DFT results

GeSi6C (Pmm2) / PBEsol / mean density of states in a window of roughly ±0.4 eV centred on EF: 0.098 states/eV per atom
PdNi7Ge4 (Pm), Fe_Ni center (site 2 of 7), 1-in-14 replacement / SOGGA / mean density of states in a window of roughly ±0.4 eV centred on EF: 0.510 states/eV per atom
ZrNb2Fe9 (R-3m), neutral Nb vacancy, 36-atom cell / PBEsol / mean density of states in a window of roughly ±0.4 eV centred on EF: 1.162 states/eV per atom / spin polarization around the Fermi energy: -8.63 % / total spin moment ms of the cell: 33.73 μB / largest atomic spin magnetic moment: 1.728 μB
CoNi3Cu2Al6 (Amm2), Pb_Al center (next to 6 Al, 2 Cu and 6 Ni), 1-in-12 replacement / SOGGA / mean density of states in a window of roughly ±0.4 eV centred on EF: 0.376 states/eV per atom
Zr2Ni2Sn (P42/mnm) / SOGGA / mean density of states in a window of roughly ±0.4 eV centred on EF: 0.572 states/eV per atom
PtCuTe4 (P2/m), neutral V_Cu center, periodic cell with 48 atoms / HSE06 / mean density of states in a window of roughly ±0.4 eV centred on EF: 0.397 states/eV per atom
PtV2S6, nanosheet / PBEsol / mean density of states in a window of roughly ±0.4 eV centred on EF: 0.226 states/eV per atom
UB2C (R-3m), N_C center, 1-in-6 replacement / LDA / mean density of states in a window of roughly ±0.4 eV centred on EF: 1.050 states/eV per atom / spin polarization around the Fermi energy: 21.04 % / total spin moment ms of the cell: 7.526 μB / largest atomic spin magnetic moment: 1.267 μB
Ga7N3Sb3As (P1) / PBEsol / mean density of states in a window of roughly ±0.4 eV centred on EF: 0.132 states/eV per atom / energy relative to the composition-weighted average of Ga7N3As4 and Ga7N3Sb4 in their R3 forms: 11.76 meV per atom
Ca2Au3Sn2 (C2/m), neutral V_Ca center (next to 6 Au, 2 Ca and 6 Sn), periodic cell with 42 atoms / r²SCAN / mean density of states in a window of roughly ±0.4 eV centred on EF: 0.334 states/eV per atom
Rh2AgZn3 (P4/mmm), neutral Ag_Zn center (next to 4 Ag, 4 Rh and 6 Zn), periodic cell with 24 atoms / HSE06 / mean density of states in a window of roughly ±0.4 eV centred on EF: 0.229 states/eV per atom
ZrNb2V3Ir2 (C2) / PBEsol / mean density of states in a window of roughly ±0.4 eV centred on EF: 0.844 states/eV per atom / energy relative to the composition-weighted average of ZrNb5Ir2 and ZrV5Ir2 in their P-4m2 forms: 15.19 meV per atom
SrAu2In (R-3m), Ge_In center, 1-in-8 replacement / r²SCAN / mean density of states in a window of roughly ±0.4 eV centred on EF: 0.445 states/eV per atom
V5Re6Si (Cmmm) / N12 / mean density of states in a window of roughly ±0.4 eV centred on EF: 0.510 states/eV per atom
PdTe5 (P2/m) / HSE06 / mean density of states in a window of roughly ±0.4 eV centred on EF: 0.319 states/eV per atom
SrPd2AsP3 (Imm2) / r²SCAN / mean density of states in a window of roughly ±0.4 eV centred on EF: 0.228 states/eV per atom / G_Hill: 31.62 GPa / E_VRH: 85.16 GPa / Voigt-Reuss-Hill Poisson ratio ν_VRH: 0.347 / polycrystalline longitudinal sound velocity: 4.959 km s⁻¹ / speed of sound (shear waves, polycrystal): 2.403 km s⁻¹
ScPt2Zn3 (P6/mmm), neutral V_Zn center, periodic cell with 36 atoms / r²SCAN / mean density of states in a window of roughly ±0.4 eV centred on EF: 0.428 states/eV per atom
ScPd14Zn (P4/mmm), neutral Zn_Pd center (site 3 of 5), periodic cell with 32 atoms / r²SCAN / mean density of states in a window of roughly ±0.4 eV centred on EF: 0.965 states/eV per atom
VGa2Al8 (P-1) / mBEEF / mean density of states in a window of roughly ±0.4 eV centred on EF: 0.408 states/eV per atom
Pd5SnSe (P4/mmm), neutral Se vacancy, 28-atom cell / PBEsol / mean density of states in a window of roughly ±0.4 eV centred on EF: 0.446 states/eV per atom
Fe5Ni7 (C2/m) / HSE06 / mean density of states in a window of roughly ±0.4 eV centred on EF: 0.358 states/eV per atom
BaAg2BiP (P4/nmm), Au_Ag center (4-fold site), 1-in-16 replacement / LDA / mean density of states in a window of roughly ±0.4 eV centred on EF: 0.263 states/eV per atom
Ti2FeIr2PdGa2 (P-4m2) / BLYP / mean density of states in a window of roughly ±0.4 eV centred on EF: 0.444 states/eV per atom
Bi5S8 (F-43m), neutral Bi_i center, periodic cell with 26 atoms / r2SCAN+SOC / mean density of states in a window of roughly ±0.4 eV centred on EF: 0.119 states/eV per atom
La2PdSi3 (Fmmm), Ba_La center (next to 4 Pd and 8 Si), 1-in-8 replacement / HSE03 / mean density of states in a window of roughly ±0.4 eV centred on EF: 0.392 states/eV per atom
Nb3Mo2 (I4/mmm) / PBEsol / mean density of states in a window of roughly ±0.4 eV centred on EF: 0.784 states/eV per atom
delafossite PdCoO2, W_Co center, 25% W doping / optB86b-vdW / mean density of states in a window of roughly ±0.4 eV centred on EF: 0.617 states/eV per atom
Hf4NO (P21/c) / LDA / mean density of states in a window of roughly ±0.4 eV centred on EF: 0.484 states/eV per atom
Sr2PdAg (P21/m), neutral V_Ag center, periodic cell with 32 atoms / PBEsol / mean density of states in a window of roughly ±0.4 eV centred on EF: 0.485 states/eV per atom
Mo5CuAl2 (P-4m2), neutral V_Cu center, periodic cell with 32 atoms / HISS / mean density of states in a window of roughly ±0.4 eV centred on EF: 0.387 states/eV per atom
D03-ordered Fe3Al, Sc_Al center, 1-in-8 replacement / r²SCAN / mean density of states in a window of roughly ±0.4 eV centred on EF: 0.711 states/eV per atom / spin polarization around the Fermi energy: -50.44 % / total spin moment ms of the cell: 59.65 μB / largest atomic spin magnetic moment: 2.721 μB
Ni6TiSi3Ge (Amm2) / HSEsol / mean density of states in a window of roughly ±0.4 eV centred on EF: 0.355 states/eV per atom / energy relative to the composition-weighted average of Ni6TiGe4 and Ni6TiSi4 in their P-6m2 forms: -4.440 meV per atom